compound; symmetry; functional; result
BaMg5P4; P-3m1; optB88-vdW; atomic volume 22.6 Å3/atom
ordered Al0.5Ga0.5; P-6m2; DFT (PBEsol); atomic volume 16.9 Å3/atom
RbK2P; Fm-3m; BEEF-vdW; frequency of the lowest Γ-point optical mode (negative values denote imaginary frequencies) 68.52 cm^-1
O8S2SrZn; P-3m1; HSE06 hybrid DFT; atomic volume 13.4 Å3/atom